Relaxed structures from a DFT study of these cases:
- an O vacancy with added NH near the interface of amorphous HfO2 on monolayer WS2
- an O vacancy near the interface of amorphous HfO2 on monolayer WS2

They can include metastable forms and reference structures, such as a clean host or a free molecule. Learned potentials proposed many of the starting structures, and made any amorphous part.

A periodic cell (H9Hf46NO95S32W16, charge +2), relaxed in r2SCAN+rVV10:
199
Lattice="12.6808 0 0 0 10.9819 0 0 0 19.6542" pbc="T T T"
S 11.686 1.298 1.488
S 0.614 4.036 1.48
S 10.079 4.044 1.501
S 2.219 6.787 1.522
S 11.689 6.782 1.474
S 0.62 9.53 1.483
S 3.795 9.53 1.548
S 10.095 9.548 1.515
S 2.211 1.297 1.558
S 5.383 1.328 1.588
S 8.49 1.315 1.561
S 3.806 4.057 1.581
S 6.911 4.075 1.596
S 8.475 6.806 1.563
S 6.919 9.566 1.599
S 5.357 6.83 1.651
W 11.695 3.138 3.044
W 0.601 5.864 3.041
W 11.71 8.617 3.042
W 0.587 0.367 3.072
W 3.798 0.371 3.115
W 10.117 0.397 3.072
W 2.183 3.147 3.097
W 8.524 3.151 3.112
W 3.761 5.884 3.146
W 10.101 5.88 3.06
W 2.183 8.624 3.083
W 8.526 8.632 3.119
W 6.945 0.407 3.167
W 5.355 3.141 3.17
W 6.937 5.893 3.176
W 5.343 8.645 3.174
S 2.198 1.274 4.646
S 11.701 1.328 4.607
S 0.579 4.048 4.628
S 10.137 4.064 4.635
S 2.134 6.798 4.65
S 11.701 6.77 4.583
S 0.589 9.53 4.632
S 10.149 9.53 4.622
S 5.342 1.298 4.723
S 8.58 1.334 4.688
S 3.721 4.051 4.707
S 6.958 4.053 4.726
S 5.33 6.805 4.73
S 8.563 6.803 4.69
S 3.727 9.543 4.693
S 6.957 9.544 4.721
N 2.297 1.227 6.161
H 11.054 8.214 6.698
H 8.341 10.05 6.758
H 4.631 3.281 7.01
H 8.648 3.468 7.142
O 11.62 10.761 7.129
H 6.017 5.543 7.307
O 11.813 7.999 7.255
O 8.889 10.581 7.344
Hf 10.327 1.169 7.388
O 11.594 2.625 7.41
O 6.431 6.371 7.574
O 4.94 3.898 7.698
O 3.178 6.668 7.665
O 8.588 2.866 7.903
O 4.025 9.911 7.851
O 0.973 4.945 8.043
O 1.649 9.928 7.964
Hf 2.78 0.737 8.136
O 4.923 1.237 8.19
Hf 3.053 4.814 8.301
O 10.759 5.02 8.386
Hf 12.22 6.296 8.354
O 2.387 2.839 8.454
O 7.237 9 8.544
Hf 12.439 9.659 8.517
Hf 2.92 8.366 8.619
Hf 6.427 2.587 8.722
Hf 0.285 3.019 8.757
Hf 5.7 10.312 8.821
O 0.885 7.771 9.019
O 7.259 0.75 9.204
O 0.622 1.075 9.216
O 10.219 0.673 9.321
Hf 6.873 7.067 9.311
Hf 8.865 9.989 9.41
O 8.799 6.397 9.484
O 10.465 8.795 9.496
O 7.127 4.434 9.566
Hf 9.298 4.389 9.646
O 4.941 8.068 9.563
O 2.914 0.253 10.236
O 3.386 5.247 10.196
O 11.061 3.173 10.345
O 11.98 6.438 10.379
O 0.194 9.791 10.525
O 5.715 2.536 10.553
O 0.792 3.714 10.604
O 2.712 8.245 10.714
O 5.602 10.595 10.761
O 8.415 2.7 10.887
O 8.174 8.511 10.884
Hf 9.923 7.297 10.997
O 6.128 6.239 11.112
Hf 0.998 0.594 11.201
Hf 10.14 1.577 11.213
Hf 0.578 7.934 11.196
Hf 4.249 6.983 11.298
O 8.679 10.949 11.272
O 10.04 5.249 11.399
Hf 6.911 1.082 11.452
Hf 6.514 4.197 11.609
Hf 2.559 4.01 11.746
Hf 12.012 4.673 11.748
Hf 3.813 10.276 11.812
O 1.256 5.6 12.049
O 11.385 8.18 12.125
O 11.851 0.87 12.172
O 1.836 2.167 12.348
O 4.621 4.221 12.398
O 4.892 8.606 12.443
O 1.904 10.333 12.523
Hf 8.043 9.313 12.787
O 4.415 0.682 12.979
O 6.692 2.466 13.002
O 7.925 4.739 13.014
O 9.062 7.403 13.017
O 1.261 7.97 13.055
O 9.59 1.765 13.194
O 3.507 6.562 13.174
O 6.946 10.907 13.193
O 12.156 3.574 13.4
O 9.752 9.858 13.502
O 11.959 6.159 13.706
O 2.489 4.147 13.783
Hf 10.932 0.439 14.126
Hf 1.525 6.174 14.09
Hf 10.841 7.988 14.107
O 5.785 6.002 14.248
Hf 1.147 2.571 14.283
Hf 8.34 3.074 14.259
Hf 4.794 7.804 14.347
Hf 7.828 6.327 14.419
O 6.95 8.349 14.377
Hf 1.391 9.521 14.414
Hf 5.684 0.932 14.471
Hf 4.409 4.542 14.535
O 12.031 9.672 14.51
O 1.568 0.567 14.782
O 3.318 9.106 14.896
O 4.534 2.527 15.14
O 9.774 6.212 15.169
Hf 11.342 4.823 15.264
O 12.236 1.758 15.383
O 9.989 3.286 15.444
O 0.707 4.618 15.43
O 1.055 7.621 15.426
O 7.322 1.836 15.494
O 7.598 4.563 15.506
O 3.2 5.919 15.538
O 5.478 10.339 15.669
O 9.963 0.579 15.808
O 9.741 8.743 15.882
O 2.042 2.641 16.197
O 5.027 7.853 16.385
O 11.748 6.561 16.504
O 7.635 6.975 16.495
O 5.061 4.52 16.61
Hf 6.842 8.928 16.632
O 1.426 9.699 16.723
Hf 1.077 0.736 16.818
Hf 3.676 9.54 16.903
Hf 11.009 2.104 17.076
Hf 4.021 2.501 17.135
Hf 9.931 7.156 17.149
O 7.867 10.56 17.12
O 11.578 4.099 17.233
Hf 6.998 5.092 17.338
Hf 0.584 7.779 17.328
O 11.846 0.145 17.439
O 3.137 0.569 17.374
Hf 0.99 4.03 17.396
Hf 10.037 10.216 17.379
Hf 7.553 1.586 17.466
Hf 3.569 6.03 17.512
O 5.617 1.614 17.895
O 1.389 5.977 17.926
O 2.854 7.949 17.864
O 11.367 8.508 17.98
O 0.317 2.234 18.078
O 7.663 3.458 18.112
O 3.028 4.045 18.105
O 9.533 1.276 18.209
O 5.447 9.489 18.186
O 8.944 5.688 18.251
O 8.716 8.575 18.292
O 5.458 6.076 18.512
H 5.634 10.356 18.578
H 9.337 4.902 18.652
H 5.622 6.778 19.157
H 8.617 8.393 19.233

A periodic cell (H9Hf46NO95S32W16, charge +2), relaxed in r2SCAN+rVV10:
199
Lattice="12.6808 0 0 0 10.9819 0 0 0 19.6542" pbc="T T T"
S 1.478 1.545 1.547
S 7.783 1.537 1.496
S 10.996 1.543 1.522
S 4.619 1.55 1.545
S 6.199 4.275 1.521
S 9.399 4.254 1.505
S 12.581 4.262 1.521
S 1.479 7.025 1.508
S 4.612 7.048 1.546
S 7.783 7.02 1.481
S 10.984 7.004 1.463
S 3.065 9.796 1.521
S 6.204 9.795 1.529
S 9.397 9.794 1.476
S 12.592 9.794 1.474
S 3.046 4.283 1.567
W 9.382 0.627 3.049
W 9.38 6.106 3.032
W 7.803 8.855 3.042
W 10.998 8.851 3.008
W 3.047 0.625 3.113
W 6.218 0.629 3.094
W 12.57 0.612 3.09
W 1.465 3.366 3.125
W 4.636 3.373 3.116
W 7.804 3.365 3.063
W 10.981 3.371 3.089
W 3.048 6.122 3.108
W 6.216 6.119 3.074
W 12.566 6.108 3.057
W 1.473 8.859 3.06
W 4.636 8.871 3.099
S 7.812 1.542 4.637
S 10.946 1.521 4.633
S 6.244 4.298 4.64
S 9.382 4.296 4.628
S 1.45 7.038 4.643
S 7.816 7.035 4.612
S 10.952 7.025 4.57
S 9.411 9.744 4.558
S 12.563 9.742 4.598
S 1.453 1.525 4.683
S 4.639 1.537 4.676
S 3.054 4.303 4.693
S 12.549 4.304 4.659
S 4.649 7.037 4.659
S 3.04 9.762 4.657
S 6.244 9.77 4.651
H 11.307 7.964 6.7
H 8.927 10.03 6.717
H 4.863 3.041 7.093
H 8.937 3.394 7.185
H 6.311 5.413 7.238
O 12.094 7.841 7.245
O 11.843 10.699 7.204
O 11.957 2.566 7.422
O 9.078 10.699 7.394
Hf 10.623 1.167 7.514
O 6.612 6.274 7.546
O 3.473 6.592 7.625
N 2.635 2.601 7.672
O 5.263 3.735 7.653
O 8.885 2.787 7.945
O 4.281 9.82 7.874
O 1.915 9.889 7.955
O 1.306 4.884 8.068
O 5.209 1.096 8.235
Hf 3.376 4.715 8.194
Hf 3.12 0.598 8.401
O 10.998 4.929 8.402
Hf 12.498 6.158 8.381
O 7.533 8.897 8.534
Hf 0.011 9.519 8.509
Hf 3.185 8.252 8.624
Hf 0.739 2.902 8.663
Hf 6.699 2.486 8.764
Hf 5.981 10.163 8.852
O 1.161 7.676 9.005
O 3 2.756 9.183
O 7.502 0.643 9.273
O 0.958 0.997 9.288
Hf 7.123 6.955 9.275
O 10.469 0.64 9.428
Hf 9.103 9.966 9.442
O 9.054 6.354 9.456
O 10.71 8.768 9.469
O 7.373 4.369 9.558
O 5.21 7.988 9.553
Hf 9.54 4.342 9.68
O 3.622 5.247 10.139
O 3.184 0.111 10.326
O 12.202 6.389 10.374
O 11.156 3.154 10.501
O 0.917 3.708 10.545
O 0.446 9.681 10.506
O 5.93 2.463 10.567
O 2.98 8.147 10.728
O 5.827 10.486 10.789
O 8.562 2.623 10.938
O 8.427 8.472 10.892
Hf 10.158 7.277 10.986
O 6.409 6.165 11.102
Hf 0.841 7.828 11.203
Hf 1.19 0.484 11.263
Hf 10.321 1.532 11.299
Hf 4.509 6.846 11.295
O 8.876 10.887 11.326
O 10.234 5.261 11.422
Hf 7.092 1.001 11.502
Hf 2.739 3.948 11.613
Hf 6.759 4.12 11.614
Hf 12.19 4.622 11.75
Hf 4.072 10.139 11.898
O 1.48 5.551 12.008
O 11.628 8.117 12.13
O 12.062 0.774 12.211
O 2.015 2.109 12.29
O 4.836 4.212 12.337
O 5.178 8.493 12.455
O 2.14 10.235 12.548
Hf 8.268 9.247 12.804
O 4.671 0.602 12.996
O 8.159 4.654 13.041
O 9.281 7.347 13.029
O 6.884 2.406 13.055
O 1.483 7.896 13.067
O 3.73 6.502 13.172
O 9.803 1.688 13.271
O 7.181 10.841 13.255
O 12.362 3.51 13.402
O 9.982 9.784 13.517
O 2.708 4.068 13.7
O 12.185 6.089 13.698
Hf 1.758 6.089 14.067
Hf 11.06 7.911 14.107
Hf 11.163 0.351 14.165
O 6.013 5.908 14.234
Hf 1.363 2.517 14.251
Hf 8.547 3.006 14.309
Hf 8.052 6.255 14.428
Hf 5.021 7.705 14.353
O 7.17 8.277 14.4
Hf 1.615 9.438 14.433
Hf 5.918 0.872 14.513
Hf 4.617 4.457 14.488
O 12.254 9.581 14.545
O 1.763 0.502 14.761
O 3.568 9.062 14.868
O 4.754 2.47 15.143
O 10.001 6.144 15.17
Hf 11.569 4.754 15.255
O 12.455 1.705 15.392
O 0.94 4.545 15.403
O 1.333 7.532 15.431
O 10.208 3.229 15.477
O 7.831 4.505 15.54
O 3.428 5.82 15.517
O 7.533 1.78 15.56
O 5.701 10.281 15.709
O 10.181 0.512 15.835
O 9.943 8.682 15.895
O 2.27 2.575 16.174
O 5.248 7.77 16.383
O 11.982 6.517 16.471
O 7.853 6.907 16.497
O 5.288 4.468 16.621
Hf 7.078 8.863 16.627
O 1.649 9.637 16.707
Hf 1.293 0.68 16.802
Hf 3.906 9.479 16.89
Hf 11.228 2.052 17.087
Hf 4.243 2.441 17.14
Hf 10.161 7.089 17.147
O 11.816 4.053 17.228
O 8.079 10.504 17.164
Hf 0.82 7.709 17.318
O 3.354 0.505 17.358
Hf 1.224 3.966 17.369
Hf 7.203 5.045 17.36
Hf 10.251 10.154 17.395
O 12.066 0.09 17.453
Hf 7.756 1.533 17.538
Hf 3.807 5.967 17.494
O 3.077 7.884 17.848
O 5.814 1.55 17.943
O 1.625 5.905 17.914
O 11.592 8.44 17.981
O 0.546 2.182 18.07
O 3.258 3.978 18.099
O 9.748 1.234 18.232
O 7.846 3.416 18.167
O 5.664 9.38 18.184
O 9.157 5.646 18.265
O 8.93 8.493 18.275
O 5.678 6.071 18.542
H 5.861 10.233 18.6
H 9.536 4.86 18.678
H 5.839 6.882 19.041
H 8.792 8.292 19.207

A periodic cell (H9Hf46NO95S32W16, charge +1, net moment 1 μB), relaxed in r2SCAN+rVV10:
199
Lattice="12.6808 0 0 0 10.9819 0 0 0 19.6542" pbc="T T T"
S 1.481 1.47 1.54
S 4.628 1.473 1.53
S 7.797 1.465 1.489
S 11.006 1.465 1.522
S 6.213 4.207 1.514
S 9.412 4.184 1.503
S 12.59 4.192 1.521
S 1.489 6.948 1.514
S 7.796 6.946 1.486
S 10.996 6.933 1.47
S 3.072 9.713 1.519
S 6.217 9.712 1.524
S 9.41 9.717 1.484
S 12.6 9.714 1.484
S 3.054 4.211 1.559
S 4.622 6.971 1.551
W 9.391 0.553 3.049
W 9.394 6.035 3.036
W 7.813 8.78 3.047
W 11.007 8.775 3.021
W 3.056 0.55 3.101
W 12.579 0.536 3.091
W 6.229 0.554 3.081
W 1.476 3.292 3.12
W 4.646 3.3 3.102
W 7.811 3.293 3.058
W 10.993 3.295 3.086
W 3.058 6.044 3.111
W 6.228 6.042 3.077
W 12.576 6.033 3.066
W 1.483 8.781 3.067
W 4.647 8.795 3.097
S 10.954 1.446 4.636
S 4.648 1.464 4.65
S 7.817 1.47 4.63
S 6.247 4.217 4.642
S 9.392 4.22 4.626
S 7.827 6.96 4.615
S 10.966 6.953 4.584
S 6.252 9.7 4.648
S 9.417 9.674 4.568
S 12.573 9.665 4.61
S 1.468 1.45 4.676
S 3.071 4.217 4.685
S 12.56 4.225 4.656
S 1.463 6.96 4.652
S 4.66 6.961 4.66
S 3.054 9.693 4.655
H 8.971 10.102 6.705
H 4.946 1.351 7.15
H 11.096 7.282 7.066
H 9.073 3.426 7.199
O 12.063 2.493 7.324
O 11.8 10.567 7.282
N 2.729 2.161 7.43
H 6.272 5.421 7.37
O 11.988 7.409 7.414
O 9.068 10.778 7.386
O 6.735 6.264 7.509
Hf 10.689 1.144 7.568
O 1.492 4.727 7.642
O 3.601 6.473 7.621
O 5.669 1.062 7.731
O 5.383 3.803 7.831
O 1.735 9.591 7.832
O 8.949 2.816 7.948
O 4.165 9.864 7.965
Hf 3.56 4.531 8.219
Hf 2.667 0.298 8.374
Hf 0.95 2.877 8.435
O 10.979 4.892 8.371
Hf 12.483 9.169 8.434
O 7.519 8.911 8.501
Hf 0.048 5.78 8.604
Hf 3.203 8.083 8.6
Hf 6.779 2.657 8.671
Hf 5.97 10.158 8.766
O 1.251 7.435 9.07
O 7.455 0.626 9.303
O 0.878 1.017 9.267
Hf 7.166 6.933 9.269
O 9.117 6.429 9.442
Hf 9.028 10.031 9.449
O 10.415 0.686 9.467
O 5.239 7.97 9.507
O 10.632 8.816 9.452
O 2.89 3.113 9.617
O 7.464 4.478 9.573
Hf 9.592 4.396 9.678
O 0.544 4.221 9.972
O 3.664 5.451 10.131
O 3.045 0.159 10.309
O 0.405 9.641 10.345
O 5.917 2.521 10.451
O 12.121 6.52 10.474
O 11.075 3.167 10.644
O 3.007 8.237 10.725
O 5.657 10.552 10.674
O 8.48 2.627 10.943
O 8.381 8.509 10.884
Hf 10.157 7.331 11.003
O 6.442 6.184 11.126
Hf 1.059 0.483 11.232
Hf 0.838 7.884 11.199
Hf 10.23 1.542 11.347
Hf 4.552 6.904 11.276
Hf 6.996 1.012 11.412
O 10.202 5.319 11.444
O 8.804 10.905 11.351
Hf 2.875 3.968 11.468
Hf 6.778 4.124 11.581
Hf 12.143 4.659 11.714
Hf 3.967 10.142 11.835
O 1.464 5.426 11.981
O 1.705 2.264 12.098
O 11.958 0.706 12.219
O 11.6 8.244 12.167
O 4.826 4.193 12.293
O 5.16 8.565 12.457
O 2.003 10.211 12.485
Hf 8.208 9.265 12.794
O 4.505 0.61 12.984
O 6.815 2.396 13.019
O 8.137 4.642 13.042
O 9.238 7.365 13.023
O 3.715 6.5 13.132
O 1.485 7.859 13.051
O 7.032 10.818 13.159
O 9.743 1.678 13.316
O 12.246 3.536 13.409
O 9.899 9.802 13.56
O 2.727 3.992 13.686
O 12.14 6.108 13.652
Hf 1.748 6.047 14.015
Hf 11.016 7.912 14.107
Hf 11.113 0.336 14.183
Hf 1.279 2.562 14.172
O 5.972 5.923 14.201
Hf 8.479 2.992 14.31
Hf 4.978 7.722 14.323
Hf 5.832 0.86 14.446
Hf 8.004 6.257 14.411
O 7.129 8.285 14.399
Hf 1.559 9.425 14.404
Hf 4.591 4.442 14.46
O 12.201 9.567 14.586
O 1.671 0.519 14.678
O 3.517 9.081 14.833
O 4.725 2.468 15.133
Hf 11.512 4.748 15.2
O 9.942 6.131 15.155
O 0.894 4.539 15.347
O 12.392 1.728 15.38
O 1.324 7.511 15.392
O 7.456 1.749 15.532
O 10.129 3.238 15.49
O 7.752 4.501 15.524
O 3.389 5.804 15.479
O 5.659 10.282 15.677
O 10.116 0.519 15.848
O 9.868 8.684 15.905
O 2.214 2.569 16.13
O 11.933 6.554 16.39
O 5.194 7.773 16.355
O 7.8 6.902 16.486
O 5.236 4.471 16.605
Hf 7.031 8.862 16.603
Hf 1.231 0.696 16.74
O 1.6 9.647 16.654
Hf 3.854 9.485 16.855
Hf 11.168 2.065 17.076
Hf 4.188 2.437 17.11
Hf 10.116 7.084 17.131
O 11.775 4.075 17.186
O 8.024 10.493 17.183
O 3.298 0.507 17.311
Hf 1.178 3.961 17.319
Hf 7.15 5.042 17.347
Hf 0.777 7.711 17.263
O 12.018 0.095 17.432
Hf 10.202 10.154 17.4
Hf 7.697 1.524 17.51
Hf 3.755 5.967 17.456
O 3.023 7.889 17.812
O 5.758 1.554 17.931
O 1.572 5.906 17.862
O 0.493 2.189 18.037
O 11.552 8.43 17.963
O 7.794 3.408 18.144
O 3.201 3.978 18.065
O 9.694 1.24 18.23
O 5.604 9.385 18.157
O 9.111 5.639 18.252
O 8.894 8.478 18.28
O 5.62 6.07 18.52
H 5.805 10.237 18.572
H 9.485 4.85 18.663
H 5.774 6.877 19.026
H 8.758 8.265 19.209

A periodic cell (H9Hf46NO95S32W16, charge +3, net moment 1 μB), relaxed in HSE06+D3(BJ):
199
Lattice="12.6808 0 0 0 10.9819 0 0 0 19.6542" pbc="T T T"
S 9.582 4.105 1.549
S 11.173 6.86 1.539
S 4.804 1.395 1.619
S 7.962 1.375 1.557
S 11.189 1.368 1.589
S 0.092 4.112 1.591
S 6.368 4.128 1.587
S 1.663 6.871 1.599
S 4.789 6.892 1.636
S 7.957 6.87 1.553
S 0.091 9.646 1.582
S 3.242 9.623 1.606
S 6.381 9.627 1.598
S 9.583 9.625 1.559
S 1.656 1.386 1.692
S 3.223 4.127 1.654
W 6.403 0.47 3.148
W 9.561 0.469 3.1
W 7.985 3.212 3.099
W 11.164 3.213 3.126
W 0.061 5.952 3.126
W 6.4 5.963 3.137
W 9.561 5.953 3.078
W 1.654 8.703 3.145
W 7.983 8.697 3.108
W 11.177 8.693 3.091
W 3.267 0.441 3.192
W 0.045 0.451 3.193
W 1.632 3.24 3.212
W 4.82 3.215 3.18
W 3.23 5.968 3.185
W 4.818 8.71 3.172
S 9.563 4.138 4.65
S 11.123 6.861 4.621
S 9.585 9.595 4.619
S 4.848 1.381 4.729
S 7.996 1.398 4.663
S 11.1 1.385 4.67
S 6.441 4.136 4.681
S 0.019 4.152 4.706
S 1.622 6.88 4.705
S 4.838 6.877 4.716
S 8.005 6.873 4.659
S 0.055 9.572 4.683
S 3.229 9.588 4.727
S 6.43 9.616 4.7
S 1.722 1.365 4.752
S 3.247 4.152 4.752
N 1.795 1.403 6.314
H 8.912 10.049 6.711
H 11.124 7.455 6.956
H 4.87 3.106 7.063
H 8.891 3.401 7.17
H 6.36 5.465 7.243
O 11.72 10.664 7.212
O 11.797 2.607 7.322
O 11.983 7.542 7.375
O 8.972 10.742 7.373
Hf 10.528 1.17 7.537
O 5.238 3.822 7.603
O 1.401 4.862 7.596
O 6.569 6.344 7.558
O 3.447 6.692 7.611
O 4.156 9.907 7.83
O 8.815 2.805 7.929
O 1.754 9.871 7.954
O 5.12 1.17 8.17
Hf 3.395 4.822 8.166
Hf 2.97 0.648 8.267
O 2.839 2.789 8.311
Hf 0.751 2.969 8.313
O 10.933 5.001 8.433
Hf 12.506 9.341 8.383
O 7.422 8.98 8.53
Hf 12.639 5.932 8.596
Hf 3.08 8.337 8.594
Hf 6.631 2.535 8.746
Hf 5.861 10.25 8.811
O 1.119 7.621 9.048
O 0.97 1.222 9.223
O 7.399 0.69 9.261
Hf 7.062 7.049 9.28
O 10.352 0.686 9.439
O 10.589 8.808 9.43
Hf 8.992 10.014 9.44
O 7.325 4.383 9.546
O 8.96 6.399 9.484
O 5.122 8.081 9.52
Hf 9.488 4.395 9.667
O 0.589 4.203 9.909
O 3.575 5.223 10.123
O 3.067 0.209 10.238
O 0.289 9.8 10.328
O 5.832 2.521 10.539
O 12.138 6.523 10.515
O 11.036 3.182 10.584
O 2.891 8.265 10.689
O 5.679 10.565 10.745
O 8.337 8.512 10.882
O 8.444 2.649 10.957
Hf 10.1 7.327 10.985
Hf 1.052 0.562 11.142
O 6.285 6.192 11.056
Hf 4.427 6.981 11.235
Hf 0.718 8.043 11.194
Hf 10.205 1.558 11.322
O 8.758 10.919 11.325
O 10.174 5.32 11.406
Hf 6.984 1.043 11.478
Hf 6.719 4.151 11.594
Hf 2.864 4.008 11.729
Hf 12.114 4.644 11.671
Hf 3.937 10.226 11.835
O 1.418 5.364 12.037
O 1.785 2.324 12.07
O 11.52 8.29 12.133
O 11.968 0.81 12.189
O 4.815 4.157 12.4
O 5.024 8.557 12.433
O 1.955 10.267 12.425
Hf 8.178 9.288 12.796
O 4.494 0.658 12.995
O 6.802 2.417 13.045
O 8.08 4.685 13.039
O 9.199 7.395 13.016
O 1.435 7.896 13.011
O 3.641 6.468 13.058
O 7.016 10.843 13.194
O 9.707 1.71 13.283
O 12.239 3.567 13.381
O 9.862 9.841 13.549
O 12.101 6.156 13.664
O 2.71 4.022 13.771
Hf 1.677 6.104 14.029
Hf 10.971 7.962 14.099
Hf 11.076 0.384 14.157
Hf 1.231 2.577 14.206
O 5.932 5.952 14.198
Hf 8.456 3.035 14.313
Hf 4.895 7.709 14.316
Hf 7.966 6.3 14.424
O 7.058 8.308 14.37
Hf 1.522 9.476 14.374
Hf 5.813 0.905 14.474
Hf 4.593 4.476 14.545
O 12.172 9.622 14.521
O 1.64 0.556 14.668
O 3.475 9.112 14.811
O 4.699 2.489 15.187
Hf 11.479 4.799 15.205
O 9.91 6.186 15.159
O 0.858 4.571 15.348
O 12.362 1.762 15.374
O 1.244 7.573 15.365
O 7.435 1.796 15.544
O 10.11 3.281 15.462
O 7.712 4.548 15.526
O 3.386 5.918 15.454
O 5.604 10.337 15.699
O 10.104 0.558 15.831
O 9.894 8.715 15.893
O 2.16 2.595 16.136
O 5.138 7.826 16.339
O 11.904 6.551 16.433
O 7.76 6.962 16.491
O 5.195 4.533 16.615
Hf 6.956 8.913 16.597
O 1.57 9.682 16.627
Hf 1.192 0.725 16.747
Hf 3.803 9.515 16.845
Hf 11.137 2.092 17.072
Hf 10.1 7.129 17.142
Hf 4.141 2.439 17.151
O 11.739 4.087 17.181
O 7.993 10.519 17.157
O 3.246 0.538 17.336
Hf 1.133 3.991 17.33
Hf 0.742 7.744 17.259
O 11.986 0.132 17.428
Hf 7.13 5.089 17.36
Hf 10.176 10.191 17.381
Hf 7.664 1.554 17.521
Hf 3.712 6.008 17.461
O 2.974 7.927 17.81
O 1.55 5.938 17.851
O 5.727 1.591 17.961
O 0.461 2.214 18.042
O 11.549 8.463 17.962
O 7.763 3.442 18.132
O 3.159 4.011 18.058
O 9.66 1.263 18.218
O 5.553 9.422 18.163
O 9.08 5.678 18.254
O 8.918 8.537 18.297
O 5.576 6.099 18.527
H 5.744 10.275 18.569
H 9.457 4.891 18.654
H 5.729 6.88 19.065
H 8.824 8.368 19.235
